Computed values

At the DFT-PBE level, the lanthanum yttrium tantalum oxide LaYTa$_2$O$_8$ (space group P2, monoclinic) (-0.5% uniaxial strain parallel to [010]) shows a hole mass (harmonic mean over directions) of 2.276 m_e.
At the DFT-PBE level, the lead hafnium tin oxide Pb$_2$HfSnO$_6$ (space group Pmm2, orthorhombic) shows a hole mass (harmonic mean over directions) of 0.691 m_e.
According to DFT-PBE, As1 B3 Ga3 N5 (space group Cm, monoclinic) (+1.6% uniaxial strain parallel to [100]) (remark: doubtful) has a hole mass (harmonic mean over directions) of 0.388 m_e.
At the DFT (LDA) level, As3 Ga4 P1 (space group Amm2, orthorhombic) shows a hole mass (harmonic mean over directions) of 0.102 m_e.
At the DFT-PBEsol level, indium gallium aluminum nitride (InGaAl2N4) (space group P3m1) (+0.5% [1-100] uniaxial strain) shows a hole mass (harmonic mean over directions) of 0.689 m_e, an energy relative to the unstrained cell of 0.210 meV/atom and a uniaxial stress, positive in tension of 1.237 GPa.
According to rSCAN, the indium gallium aluminum antimonide In$_2$GaAl$_2$Sb$_5$ (space group Cm, monoclinic) has a hole mass (harmonic mean over directions) of 0.111 m_e.
According to DFT-PBE, the potassium scandium tin oxide KScSn$_2$O$_6$ (space group P4/mmm, tetragonal) has a hole mass (harmonic mean over directions) of 1.567 m_e.
According to DFT-r2SCAN, Cl1 La1 Te1 (space group P4/nmm, tetragonal) (-3.6% uniaxial strain parallel to [110]) (remark: doubtful: two programs disagree under PBEsol) has a hole mass (harmonic mean over directions) of 0.547 m_e.
According to PBE+D3(BJ), Mo1 Se2 Te2 W1 (space group Imm2, orthorhombic) (+2% uniaxial strain parallel to [001]) has a hole mass (harmonic mean over directions) of 1.177 m_e, an energy relative to the unstrained cell of 3.870 meV/atom and a uniaxial stress, positive in tension of 2.835 GPa.
According to PBEsol+U, Hf1 O8 Si3 (space group C2, monoclinic) (remark: doubtful) has a hole mass (harmonic mean over directions) of 2.101 m_e.
According to optB88-vdW, the tin hafnium oxide SnHfO$_4$ (space group P-42$_1$m, tetragonal) has a hole mass (harmonic mean over directions) of 1.780 m_e.
At the DFT-PBEsol level, monoclinic NiP$_2$ (space group C2/c, monoclinic) (remark: doubtful: the gap is so narrow that the bands may be inverted) shows a hole mass (harmonic mean over directions) of 0.114 m_e.
According to DFT-r2SCAN, Ge1 O4 Si1 (space group P321, trigonal) (-2% (0001) biaxial strain) has a hole mass (harmonic mean over directions) of 2.141 m_e, an energy relative to the unstrained cell of 3.681 meV/atom and a mean in-plane stress, positive in tension of -1.455 GPa.
At the DFT-PBEsol level, InGaAl4As6 (space group C222, orthorhombic) (+1.2% (001) biaxial strain) shows a hole mass (harmonic mean over directions) of 0.167 m_e, an energy relative to the unstrained cell of 2.007 meV/atom and a mean in-plane stress, positive in tension of 1.158 GPa.
According to PBE+D3(BJ), hexagonal La2O3 (space group P-3m1) (-2% biaxial strain in the (0001) plane) (remark: doubtful) has a hole mass (harmonic mean over directions) of 1.357 m_e.
At the DFT-PBEsol level, the cadmium mercury zinc selenide Cd$_3$HgZnSe$_5$ (space group Cc, monoclinic) (remark: doubtful: the gap is so narrow that the bands may be inverted) shows a hole mass (harmonic mean over directions) of 0.081 m_e.
At the DFT-PBEsol level, Hf1 O4 Si1 (space group Cmmm, orthorhombic) (at a pressure of 3 GPa) shows a hole mass (harmonic mean over directions) of 1.663 m_e.
According to DFT-PBE, the calcium lead zirconium oxide CaPbZr$_2$O$_6$ (space group Pmm2, orthorhombic) (at a pressure of 2.5 GPa) (remark: doubtful) has a hole mass (harmonic mean over directions) of 2.381 m_e.
At the DFT-r2SCAN level, SrCaC2O6 (space group Pmc21) (+2.25% biaxial strain in the (001) plane, other dimensions held) (remark: doubtful) shows a hole mass (harmonic mean over directions) of 4.064 m_e.
According to DFT (LDA), the barium tin zirconium oxide BaSnZr$_2$O$_6$ (space group Pmm2, orthorhombic) (remark: doubtful) has a hole mass (harmonic mean over directions) of 2.061 m_e.
According to DFT (LDA), pyrite-type HAlO$_2$ (+1.6% uniaxial strain parallel to [001]) has a hole mass (harmonic mean over directions) of 1.079 m_e.
According to DFT-PBE, Li2NiZrO4 (space group C2/m) (-0.8% uniaxial strain along [010]) has a hole mass (harmonic mean over directions) of 1.426 m_e, a largest spin moment on one atom of 1.514 μB, an energy relative to the unstrained cell of 0.588 meV/atom and a uniaxial stress, positive in tension of -2.057 GPa.
According to LAK, MgGeNP (space group P3m1) has a hole mass (harmonic mean over directions) of 0.397 m_e.
According to GLLB-SC, Li2 O5 Si2 (space group Ccc2, orthorhombic) (+3% equibiaxial strain in (001), other strain components zero) (remark: doubtful) has a hole mass (harmonic mean over directions) of 5.782 m_e.